Simulation summary

We ran hybrid DFT (HSE06) on Ge3SeTe2(11-20) in P3m1 (slab thickness = 4.1 Å) and found that its electron affinity is 3.88 eV. We ran r²SCAN+D3(BJ) on a nanosheet of AuAlClBr3 in P1 (2 monolayers) (remark: doubtful) and found that its electron affinity is 3.99 eV. When a (100) surface slab of BiAlO3 (film thickness ~8 Å, plane indexed on the ordered lattice, Y replacing the outermost Bi atoms) is calculated with hybrid DFT (HSE06), the electron affinity is 2.77 eV. When the (100) surface of HfGeO4 in P4/nbm (12.7 Å film) is calculated with DFT-LDA, the electron affinity is 4.23 eV. We ran mBEEF on the (001) surface of RbAuBr4 in P21/c (13.1 Å film) and found that its electron affinity is 5.38 eV. We ran DFT-LDA on a nanosheet of Hf2SnS5Se in Cm (2 monolayers) (remark: doubtful) and found that its electron affinity is 5.87 eV. When a (110) film of LaCN2F (about 13 Å thick (on the ordered crystal's own axes)) is calculated with vdW-DF3-opt2, the electron affinity is 2.66 eV. We ran hybrid DFT (HSE06) on In3NSb2(100) in I-4m2 (slab thickness = 6.3 Å) and found that its electron affinity is 4.40 eV. We ran DFT-LDA on a neutral O vacancy in a sheet of CuAsO2 (32-atom cell) (remark: doubtful) and found that its electron affinity is 3.05 eV. Measurements on AgCl (Fm-3m) find an electron affinity of 3 eV. We ran DFT (PBEsol) on rock-salt silver chloride(001) (slab thickness = 10.9 Å) and found that its electron affinity is 4.52 eV. When the (11-20) surface of CdZn3Se2Te2 in R3m (6.3 Å film) is calculated with DFT (PBEsol), the electron affinity is 3.74 eV. We ran hybrid DFT (HSE06) on the (11-20) surface of CsGaBiH in P3m1 (13.6 Å film) and found that its electron affinity is 2.34 eV.